According to revPBE+D3(BJ), SrCuSb (space group P63/mmc) has an average DOS within approximately ±0.4 eV of the Fermi level of 0.128 states/eV per atom.
At the GGA-PBE level, an antimony substitutional on silicon (SbSi) in LaRu3Si2 (space group P6/mmm) (dopant: Sb, 8.33%) shows an average DOS within approximately ±0.4 eV of the Fermi level of 0.759 states/eV per atom.
At the PBE+D3(BJ) level, a neutral gold vacancy (VAu) (3-fold site) in Au2PbP2 (space group Cmcm) (30-atom simulation cell) shows an average DOS within approximately ±0.4 eV of the Fermi level of 0.304 states/eV per atom.
According to AM05, WGeSi (space group Cm) has an average DOS within approximately ±0.4 eV of the Fermi level of 0.184 states/eV per atom.
At the WC level, SnSi4C3Ge2 (space group P3m1) shows an average DOS within approximately ±0.4 eV of the Fermi level of 0.130 states/eV per atom.
At the optB86b-vdW level, P substituting for Ge in diamond-cubic Ge (space group Fd-3m) (1 in 32) shows an average DOS within approximately ±0.4 eV of the Fermi level of 0.195 states/eV per atom.
According to GGA-PBE, a neutral Sn vacancy in SnBi (space group Imm2) (under +2.4% of biaxial strain in the (100) plane, 32-atom cell) has an average DOS within approximately ±0.4 eV of the Fermi level of 0.534 states/eV per atom.
At the GGA-PBE level, C1b NiMnSb shows an average DOS within approximately ±0.4 eV of the Fermi level of 0.308 states/eV per atom, a DOS spin polarization near E_F of 68.56 % and a maximum local spin moment of 3.690 μB. Experiment gives it an ordered moment of 3.85 μB (half-Heusler, for Mn, spin moment only, XMCD sum rules).